First-principles data

At the TASK on r²SCAN geometries level, SiGe (F-43m) with Al on 3.12% of the Si sites (7.3×10²⁰ cm⁻³) (ordered alloy, periodic array of neutral dopants, at the undoped r2SCAN lattice, no spin-orbit coupling) (remark: not checked against measurements) shows a calculated host bandgap before doping of 1.105 eV. At the transition-state theory on rev-vdW-DF2//r²SCAN+rVV10 level, the reaction Hf(NMe2)4 → C8H23HfN4* + H* (by C-H scission; Hf(NMe2)4 = tetrakis(dimethylamido)hafnium) at a full inhibitor layer of trichloro(propyl)silane (bound by Si(nPr)Cl3 → SiC3H7Cl* + 2 Cl*; 1.3 per nm²) on clean Ru(0001) surface (surface cell area 1.57 nm², p = 10 Pa) (remark: not checked against measurements; assumes that the H is carried off; with estimated vibrations) shows a log10 of the net turnover frequency in s⁻¹ at 150 °C, neglecting competing reactions of 4.1, a log10 of the net turnover frequency in s⁻¹ at 250 °C, neglecting competing reactions of 3.4 and a log10 of the net turnover frequency in s⁻¹ at 350 °C, neglecting competing reactions of 1.9. At the rev-vdW-DF2 on r²SCAN+rVV10 geometries level, one Ar atom in Ta$_{2}$O$_{5}$ with an amorphous structure (site of lowest insertion energy in one supercell, nearest atom of the unperturbed glass 2.82 Å from its center, tightest contact Ar–O 2.92 Å) (remark: not checked against measurements; a learned potential made the glass) shows an E(host + dissolved gas) − E(host) − E(free gas) of 0.12 eV. At the DD-RSH-CAM level, the point defect Se$_{\mathrm{O}}$ in bixbyite indium oxide (space group Ia$\bar{3}$, cubic) (remark: the host's gap may be too wide) shows a charge-state transition level (2+/4+) referenced to the VBM of 1.93 eV, a charge-state transition level (2+/4+) under the CBM of 1.75 eV, a charge-state transition level (0/2+) referenced to the VBM of 2.50 eV and a charge-state transition level (0/2+) under the CBM of 1.18 eV. At the DD-PBE0 on r²SCAN+rVV10 geometries level, anatase TiO2 with 1 La for Ti and 1 V for Ti in 8 formula units (lowest arrangement found, stress-free, space group Cm) (remark: not checked against measurements; functionals give different space groups) shows a calculated E$_{gap}$ of 3.48 eV. According to harmonic transition-state theory on RPBE//rev-vdW-DF2, the elementary step CO$_{2}$* + * → CO* + O* on NbSi$_{2}$(10$\bar{1}$2) with Si termination has a log10 of the reactive sticking probability at 300 °C of -8.0. At the r2SCAN meta-GGA level, a free-standing 0.63 nm thick (100) film of Mo (space group Im-3m) (4 atomic layers, with 10.1 Cl atoms/nm² adsorbed in an ordered layer on the top face, 300 K, current along [011]) (remark: not checked against measurements; the adsorbed atoms are so close that they probably repel and overlap) shows a conductance per unit width in the ballistic limit (Fermi energy shifted by -0.2 eV) of 7.31 G₀/nm, a conductance per unit width in the ballistic limit (Fermi energy shifted by -0.1 eV) of 5.77 G₀/nm, a conductance per unit width in the ballistic limit (Fermi energy shifted by +0.1 eV) of 6.54 G₀/nm and a conductance per unit width in the ballistic limit (Fermi energy shifted by +0.2 eV) of 7.41 G₀/nm. At the r²SCAN+rVV10 level, a single Mo adatom on Cu(111) with Zr in a quarter of its top layer (remark: the added element's arrangement is assumed) shows a d$_{min}$(adatom–Zr) at the saddle point of the lowest-energy hopping path of 2.31 Å, an adatom z coordinate at the saddle point of the easiest hop, with the clean surface's topmost atom at z = 0 of 1.33 Å, a Bader charge at the transition state of the lowest-barrier hop of -0.34 e and a magnitude of the adatom's Hirshfeld magnetic moment (spin only) at the easiest hop's transition state of 0.91 μ_B.